Computed values

crystal & space group & case & functional & remark & result \\
\hline
YSc$_{2}$GaN$_{4}$ & Pm & using the YIn$_{2}$GaN$_{4}$ cell parameters & HSE06 & - & calculated energy gap 3.26 eV \\
TiSi$_{4}$C$_{5}$ & R3m & - & LDA & - & directional harmonic mean hole mass ⟨1/m$_{h}$*⟩⁻¹ 0.763 m_e \\
Nb$_{4}$Cu$_{3}$ & P6/mmm & - & PBEsol & - & V/N 14.9 Å³/atom \\
Sc$_{2}$ZnO$_{4}$ & R3m & - & vdW-DF-cx+U & - & directional harmonic mean hole mass ⟨1/m$_{h}$*⟩⁻¹ 0.978 m_e \\
ordered CsK$_{0.5}$Rb$_{0.5}$Te & P-4m2 & - & PBEsol & - & bulk modulus B$_{0}$ 12 GPa \\
Pd$_{2}$AuCu & P4/mmm & - & PET-OMat-S (machine-learned potential) & - & V/N 15.2 Å³/atom \\
Rb$_{2}$ZnO$_{2}$ & I4/mmm & - & PBEsol & - & static refractive index n(0) averaged over directions 1.725 \\
Re$_{5}$Ga & Cmmm & using the Mn$_{5}$Ga cell parameters & PBEsol & - & lowest zone-center optical phonon frequency (negative if imaginary) 115.2 cm-1 \\
BaBi$_{2}$O$_{4}$ & C2/m & at 1.5 GPa & rVV10 & - & V/N 18.7 Å³/atom \\
NbMoPt$_{6}$ & P-6m2 & - & PBEsol & - & N(E) within ~0.4 eV of E$_{F}$ 0.678 states/eV per atom; polycrystalline shear modulus in the Voigt-Reuss-Hill approximation 111.8 GPa; aggregate Young's modulus Y (VRH) 297.1 GPa; ω$_{max}$(Γ) of the simulation cell 201.3 cm-1; mixing enthalpy with respect to P63/mmc MoPt$_{3}$ and P63/mmc NbPt$_{3}$ -2.424 meV atom⁻¹; ν$_{VRH}$ 0.329 \\
ordered Mg$_{0.25}$Cd$_{0.75}$S$_{0.5}$Se$_{0.5}$ & R3m & - & AM05 & doubtful: it includes the strain energy of another functional's geometry & formation enthalpy -0.65 eV per atom \\
As$_{2}$SSe$_{2}$ & R-3m & (0001) plane strained biaxially by +3%, remaining dimensions unchanged & LDA & - & ΔE vs. the undeformed cell 18.37 meV atom⁻¹; mean in-plane stress σ$_{∥}$ (positive = tensile) 4.422 GPa \\